Simulation summary

We ran transition-state theory on r2SCAN+rVV10 on the reaction O-H* + MoCl5 → O-MoCl4* + HCl at a full inhibitor layer of bis(dimethylamino)dimethylsilane (bound by SiMe2(NMe2)2 + H* → SiC4H12N* + C2H7N; 2.1 per nm²), less one molecule per cell, on amorphous SiO2 with 4.1 OH per nm² (1.45 nm² cell, gas at 10 Pa) (remark: not checked against measurements; one patch of a glass that a learned potential made; the reference layer relaxed to a lower form; the slab has a lower form; with estimated vibrations) and found that its base-10 logarithm of the product desorption rate constant in s⁻¹ at 400 °C is 12.8 and its log10 of the reactive sticking probability at 400 °C is -4.8. We ran transition-state theory on r2SCAN+rVV10 on the reaction O-H* + HfCl4 → O-HfCl3* + HCl at a full inhibitor layer of 3-hexyne (bound by hexyne + H* → C6H11*; 2.5 per nm²), less one molecule per cell, on OH-terminated amorphous HfO2 (6.7 OH nm⁻²) (supercell area 1.19 nm², p_gas = 10 Pa) (remark: not checked against measurements; one patch of a glass that a learned potential made; with estimated vibrations) and found that its base-10 logarithm of the product desorption rate constant in s⁻¹ at 250 °C is 10.2 and its log10 of the reactive sticking probability at 250 °C is 0.0. When the reaction Si-H* + aniline → Si-NHPh* + H2 on Si0.5Ge0.5(100)-(2×1):H (1 H per dimer atom) (supercell area 1.22 nm², p_gas = 10 Pa) is calculated with transition-state theory on optB88-vdW//r2SCAN+rVV10 (remark: not checked against measurements; one random arrangement of the alloy), the base-10 logarithm of the product desorption rate constant in s⁻¹ at 250 °C is 12.7. When the reaction O-H* + MoO2Cl2 → O-MoO2Cl* + HCl at a full inhibitor layer of acetic acid (bound by AcOH + OH* → C2H3O2* + H2O; 5.4 per nm²) on OH-terminated amorphous Al2O3 (7.2 OH nm⁻²) (supercell area 1.11 nm², p_gas = 10 Pa) is calculated with transition-state theory on optB88-vdW//r2SCAN+rVV10 (remark: not checked against measurements; one patch of a glass that a learned potential made; the reference layer relaxed to a lower form; the slab has a lower form; with estimated vibrations), the base-10 logarithm of the product desorption rate constant in s⁻¹ at 400 °C is 12.2. When the reaction Ru(EtCp)2 → C14H17Ru* + H* (by C-H scission, and then H2O leaves to the gas; Ru(EtCp)2 = bis(ethylcyclopentadienyl)ruthenium) at a full inhibitor layer of acetic acid (bound by AcOH + OH* → C2H3O2* + H2O; 5.6 per nm²), less one molecule per cell, on Cu2O(100) with 5.6 bridging OH per 100 Å² (model for the native oxide on copper) (supercell area 1.43 nm², p_gas = 10 Pa) is calculated with transition-state theory on r2SCAN+rVV10 (remark: not checked against measurements; with estimated vibrations), the base-10 logarithm of the product desorption rate constant in s⁻¹ at 250 °C is 8.5 and the log10 of the reactive sticking probability at 250 °C is -13.4. We ran transition-state theory on HSE06-D3(BJ)//r2SCAN+rVV10 on the reaction N-H* + Si2H6 → N-SiH3* + SiH4 on non-crystalline Si3N4 with 4.3 surface NH2 and 4.3 surface NH per square nanometer (supercell area 1.16 nm², p_gas = 10 Pa) (remark: not checked against measurements; its edge-sharing tetrahedra may be unusually reactive; one patch of a glass that a learned potential made; the slab has a lower form; with estimated vibrations) and found that its base-10 logarithm of the product desorption rate constant in s⁻¹ at 250 °C is 12.5. We ran transition-state theory on optB88-vdW//r2SCAN+rVV10 on the reaction [C4H9S]* + MoO2Cl2 → Cl* + [C4H9S]MoO2Cl at a full inhibitor layer of butanethiol (bound by BuSH + OH* → C4H9S* + H2O; 4.1 per nm²) on amorphous WO3 with 4.1 OH per nm² (a model of tungsten's native oxide) (1.46 nm² cell, gas at 10 Pa) (remark: not checked against measurements; one patch of a glass that a learned potential made; the separated products may be too high; with estimated vibrations) and found that its base-10 logarithm of the product desorption rate constant in s⁻¹ at 400 °C is 11.1. We ran transition-state theory on r2SCAN+rVV10 on the reaction C5H14NSi* + H2 → SiMe3(NMe2) + H* at a full inhibitor layer of (dimethylamino)trimethylsilane (bound by SiMe3(NMe2) → SiC5H14N* + ½ H2; 1.8 per nm²) on bare Pt(111) slab (supercell area 1.67 nm², p_gas = 10 Pa) (remark: this method missed its lab check on layers' densities and losses) and found that its base-10 logarithm of the product desorption rate constant in s⁻¹ at 250 °C is 6.9 and its log10 of the reactive sticking probability at 250 °C is -3.8. When the reaction [C6H5N]H* + ZnEt2 → [C6H5N]ZnEt* + C2H6 (ZnEt2 = diethylzinc) at a full inhibitor layer of aniline (bound by aniline → C6H6N* + ½ H2; 2.6 per nm²) on bare Mo(110) (1.54 nm² cell, gas at 10 Pa) is calculated with transition-state theory on r2SCAN+rVV10 (remark: not checked against measurements; with estimated vibrations), the base-10 logarithm of the product desorption rate constant in s⁻¹ at 250 °C is 10.4 and the log10 of the reactive sticking probability at 250 °C is -10.6. When the reaction C6H6N* + H2O → aniline + OH* at a full inhibitor layer of aniline (bound by aniline + OH* → C6H6N* + H2O; 2.3 per nm²) on hydroxylated m-ZrO2(-111) surface (4.5 bridging OH/nm²) (supercell area 1.33 nm², p_gas = 10 Pa) is calculated with transition-state theory on r2SCAN+rVV10 (remark: this method missed its lab check on layers' densities and losses), the base-10 logarithm of the product desorption rate constant in s⁻¹ at 250 °C is 7.5 and the log10 of the reactive sticking probability at 250 °C is -0.2.